## InGaZnO₄ (amorphous), In atom (bonded to 5 O; to 6 O without the defect; 2.51 Å from the defect) at an O vacancy holding one H (charge +1; as H on metal; the missing O was bonded to 1 In and 3 Ga; nearest metals Ga at 2.0 Å, Ga at 2.3 Å, Ga at 2.4 Å, In at 2.5 Å and Ga at 3.7 Å)
r2SCAN results
remark: such values missed their lab check, which had only other elements; a learned potential made the glass
quadrupole coupling C_Q of ¹¹⁵In: 189 MHz
field-gradient asymmetry η: 0.79

## amorphous mixed oxide of indium, gallium and zinc in the atomic proportions 4:2:3, In atom (bonded to 5 O; 3.21 Å from the defect) at an O vacancy holding one H (charge +1; as H on metal; the missing O was bonded to 1 In, 1 Ga and 1 Zn; nearest metals Ga at 2.0 Å, Zn at 2.0 Å, In at 2.2 Å, In at 3.2 Å and In at 3.3 Å)
LAK on r2SCAN geometries results
remark: such values missed their lab check, which had only other elements; a learned potential made the glass; includes a lasting rearrangement of the glass
quadrupole coupling C_Q of ¹¹⁵In: -151 MHz

## amorphous In-Ga-Zn oxide (In:Ga:Zn = 10:1:1), In atom (bonded to 6 O at 2.08 to 2.37 Å), defect-free, quenched sample 1
LAK on r2SCAN geometries results
remark: such values missed their lab check, which had only other elements; a learned potential made the glass
quadrupole coupling C_Q of ¹¹⁵In: -192 MHz

## amorphous mixed oxide of indium, gallium and zinc in the atomic proportions 2:1:1, In atom (bonded to 6 O at 2.17 to 2.59 Å), defect-free quenched configuration #7
r2SCAN results
remark: such values missed their lab check, which had only other elements; a learned potential made the glass
quadrupole coupling C_Q of ¹¹⁵In: 164 MHz
field-gradient asymmetry η: 0.89